DFT results

| Formula | Symmetry | System | Theory | Remark | Substitution energy [eV] |
|---|---|---|---|---|---|
| Sc4InAlN6 | Pmm2 | C incorporated on the N sublattice (site 1 of 6), 1 in 24 | DFT (LDA) | doubtful: it includes the strain energy of another functional's geometry | 4.5 |
| orthorhombic La2CoO4 | Cmce | N incorporated on the O sublattice (6-fold site), 1 in 16 | DFT (r2SCAN) | - | 3.0 |